InGaZnO4 [P2/m], vacancy–vacancy complex (VZn–VZn), Ga and Zn ordered in rows, charge -1, spin 1/2, about C1 symmetry, nucleus: In with 6 O at 2.08 to 2.27 Å, 2.27 Å from the atom with the most spin; PBEsol on HSE06 geometries; indium-115 quadrupole coupling constant eQV_zz/h: -192 MHz; spin-up minus spin-down electron count in the atom's Voronoi cell: 0.002 electrons
bixbyite In2O3 [Ia-3], Li on In's site, charge -1, spin 1/2, on the In site with 6 O at a mean 2.19 Å, about C1 symmetry, nucleus: In with 6 O at 2.09 to 2.28 Å, 2.28 Å from the atom with the most spin; HSE06 (remark: this charge is never the stable one); indium-115 quadrupole coupling constant eQV_zz/h: 184 MHz; asymmetry parameter η: 0.72; spin-up minus spin-down electron count in the atom's Voronoi cell: -0.005 electrons; s-orbital spin population in the atom's PAW sphere: -0.002 electrons; N_p↑ − N_p↓ in the atom's PAW sphere: -0.005 electrons; d-projected spin magnetization within the atom's PAW sphere: -0.001 electrons